Calculated properties

Formula  Space group  System  Method  Remark  Result
CrSbS$_3$ (001)  Pnma, No. 62  6.3 Å thick film  HSE06  -  mean distance to the nearest neighbour 2.412 Å; distance between the film's outermost nuclei 5.613 Å; shortest distance between two atoms 2.344 Å
zirconium oxide (Zr$_2$O)  P4$_2$/mnm, No. 136  (001) surface, 6.5 Å thick film  r2SCAN  -  mean distance to the nearest neighbour 2.137 Å; distance between the film's outermost nuclei 4.921 Å; shortest distance between two atoms 2.054 Å
Cu2GeSe2Te  Imm2  (010) surface, 11.9 Å film  r2SCAN  -  mean distance to the nearest neighbour 2.386 Å; distance between the film's outermost nuclei 10.17 Å; shortest distance between two atoms 2.334 Å
HfN  P63/mmc  (10-10) surface, 13.5 Å film  r2SCAN  -  mean distance to the nearest neighbour 2.232 Å; distance between the film's outermost nuclei 12.27 Å; shortest distance between two atoms 2.177 Å
coldwellite (Pd$_3$Ag$_2$S)  -  (001) surface, 5.4 Å thick film  r2SCAN  -  mean distance to the nearest neighbour 2.440 Å; distance between the film's outermost nuclei 4.054 Å; shortest distance between two atoms 2.271 Å
tungsten molybdenum silicide (W$_4$MoSi$_{10}$)  C2/m, No. 12  (001) surface, 14.8 Å thick film  r2SCAN  -  mean distance to the nearest neighbour 2.567 Å; distance between the film's outermost nuclei 13.64 Å; shortest distance between two atoms 2.525 Å
IrCo$_2$Pt intermetallic  R$\bar{3}$m, No. 166  (11$\bar{2}$0) surface, 7.9 Å thick film  r2SCAN  -  mean distance to the nearest neighbour 2.511 Å; distance between the film's outermost nuclei 6.721 Å; shortest distance between two atoms 2.456 Å
MnAu2Ag6  C2/m  (001) surface, 18.1 Å film  PBEsol  -  mean distance to the nearest neighbour 2.798 Å; distance between the film's outermost nuclei 16.09 Å; shortest distance between two atoms 2.736 Å
nickel tin antimonide (NiSnSb)  Pmn2$_1$, No. 31  (110) surface, 8.7 Å thick film  r2SCAN  -  mean distance to the nearest neighbour 2.494 Å; distance between the film's outermost nuclei 7.086 Å; shortest distance between two atoms 2.435 Å
TiMnSb  P4/nmm  (001) surface, 18.1 Å film  r2SCAN  -  mean distance to the nearest neighbour 2.560 Å; distance between the film's outermost nuclei 15.48 Å; shortest distance between two atoms 2.506 Å
CrRh intermetallic  P4/mmm, No. 123  (110) surface, 5.5 Å thick film  r2SCAN  -  mean distance to the nearest neighbour 2.608 Å; distance between the film's outermost nuclei 4.167 Å; shortest distance between two atoms 2.605 Å
V11Pt  Immm  (001) surface, 12.4 Å film  r2SCAN  -  mean distance to the nearest neighbour 2.495 Å; distance between the film's outermost nuclei 10.38 Å; shortest distance between two atoms 2.421 Å
scandium molybdenum boride (ScMoB$_2$)  Amm2, No. 38  (010) surface, 4.9 Å thick film  r2SCAN  -  mean distance to the nearest neighbour 2.041 Å; distance between the film's outermost nuclei 3.623 Å; shortest distance between two atoms 1.699 Å
rubidium bismuth fluoride (RbBiF$_6$)  R$\bar{3}$, No. 148  (11$\bar{2}$0) surface, 7.8 Å thick film  r2SCAN  -  mean distance to the nearest neighbour 2.115 Å; distance between the film's outermost nuclei 7.040 Å; shortest distance between two atoms 1.990 Å
tantalum tungsten sulfide (TaW$_2$S$_6$)  Cm, No. 8  two-dimensional crystal, 2 monolayers  r2SCAN+D3(BJ)  -  mean distance to the nearest neighbour 2.411 Å; height between the outermost atoms 9.209 Å; mean spacing of the layers 6.082 Å
cerium osmium silicide (CeOs$_2$Si$_2$)  I4/mmm, No. 139  (100) surface, 4.2 Å thick film  r2SCAN  -  mean distance to the nearest neighbour 2.457 Å; distance between the film's outermost nuclei 2.897 Å; shortest distance between two atoms 2.429 Å
Cu$_2$ZnSiS$_3$Se (010)  Cm, No. 8  11.1 Å thick film  HSE06  -  mean distance to the nearest neighbour 2.203 Å; distance between the film's outermost nuclei 11.26 Å; shortest distance between two atoms 2.059 Å
titanium vanadium carbide (TiVC)  I$\bar{4}$m2, No. 119  (100) surface, 8.2 Å thick film  r2SCAN  -  mean distance to the nearest neighbour 2.003 Å; distance between the film's outermost nuclei 6.415 Å; shortest distance between two atoms 1.922 Å
Ti$_3$Au$_4$ intermetallic  I4/mmm, No. 139  (100) surface, 6.7 Å thick film  r2SCAN  doubtful  mean distance to the nearest neighbour 2.688 Å; distance between the film's outermost nuclei 5.141 Å; shortest distance between two atoms 2.666 Å
potassium copper oxide (KCuO$_2$)  -  (100) surface slab, about 9 Å thick, with rubidium in place of the outermost potassium  PBEsol  -  mean distance to the nearest neighbour 2.017 Å; height between the outermost atoms 7.098 Å; distance from a replaced site to the nearest atom of the rest of the film 2.586 Å
Pb$_2$SO$_4$F$_2$ (001)  C2/c, No. 15  8.2 Å thick film  HSE06  -  mean distance to the nearest neighbour 1.870 Å; distance between the film's outermost nuclei 6.455 Å; shortest distance between two atoms 1.470 Å
Hf3TiS4Se4  Cm  sheet, 2 layers  HSE06+D3  -  mean distance to the nearest neighbour 2.526 Å; height between the outermost atoms 9.447 Å; mean spacing of the layers 6.223 Å
PbClI (100)  P4/nmm, No. 129  14.2 Å thick film  r2SCAN  -  mean distance to the nearest neighbour 2.894 Å; distance between the film's outermost nuclei 13.26 Å; shortest distance between two atoms 2.708 Å
magnesium cadmium zinc selenide (MgCd$_2$ZnSe$_4$)  P3m1, No. 156  (11$\bar{2}$0) surface, 6.3 Å thick film  HSE06  -  mean distance to the nearest neighbour 2.517 Å; distance between the film's outermost nuclei 4.683 Å; shortest distance between two atoms 2.377 Å
Sc$_3$NiCu$_2$ intermetallic  Cmmm, No. 65  (010) surface, 13.4 Å thick film  r2SCAN  -  mean distance to the nearest neighbour 2.655 Å; distance between the film's outermost nuclei 11.27 Å; shortest distance between two atoms 2.600 Å
barium thorium silver selenide (Ba$_2$ThAg$_2$Se$_5$)  C2/m, No. 12  (100) surface, 6.3 Å thick film  HSE06  -  mean distance to the nearest neighbour 2.752 Å; distance between the film's outermost nuclei 4.029 Å; shortest distance between two atoms 2.557 Å
Mg$_3$SSe$_2$ (100)  Immm, No. 71  5.7 Å thick film  HSE06  -  mean distance to the nearest neighbour 2.591 Å; distance between the film's outermost nuclei 3.917 Å; shortest distance between two atoms 2.494 Å
Nb2IrSi2  P4/mbm  (100) surface, 6.1 Å film  r2SCAN  -  mean distance to the nearest neighbour 2.476 Å; distance between the film's outermost nuclei 5.084 Å; shortest distance between two atoms 2.349 Å
CoTeO3  Pnma  (001) surface, 7.9 Å film  HSE06  not the ground state  mean distance to the nearest neighbour 1.908 Å; distance between the film's outermost nuclei 7.259 Å; shortest distance between two atoms 1.885 Å
calcium silver germanide (CaAg$_2$Ge$_2$)  I4/mmm, No. 139  (100) surface, 6.4 Å thick film  r2SCAN  -  mean distance to the nearest neighbour 2.637 Å; distance between the film's outermost nuclei 4.755 Å; shortest distance between two atoms 2.386 Å
PtTeCl$_2$  P$\bar{1}$, No. 2  two-dimensional crystal, 1-layer  r2SCAN+rVV10  -  mean distance to the nearest neighbour 2.444 Å; height between the outermost atoms 6.444 Å; lattice constant a 3.985 Å; lattice constant b 6.717 Å
double perovskite La$_2$ZnRhO$_6$ (010)  -  8.5 Å thick film  r2SCAN  -  mean distance to the nearest neighbour 2.049 Å; distance between the film's outermost nuclei 7.598 Å; shortest distance between two atoms 1.914 Å